First-principles data

O vacancy with added H near the amorphous SiO₂/amorphous InGaZnO₄ interface (model 2), 2.3 Å into the amorphous InGaZnO4 from interface 1 by HSE06 (remark: one site in one model; the defect moves or rebonds away from this site; an unsure charge correction; a lower structure may be missing; the passivant doesn't stay bonded at the defect; a nearby site is lower; a lower state of another sort isn't counted; includes a wider rearrangement of the stack; not checked against measurements) → Eb (positive if bound) vs. interstitial H 5.0 Å into amorphous InGaZnO₄, EF at the valence band maximum of amorphous InGaZnO₄ -0.04 eV, Eb (positive if bound) vs. interstitial H 5.0 Å into amorphous InGaZnO₄, EF at mid-gap of amorphous InGaZnO₄ -0.04 eV, binding energy versus interstitial H 5.0 Å into amorphous InGaZnO₄, positive if bound, n-type limit with EF at the a-InGaZnO₄ CBM -0.04 eV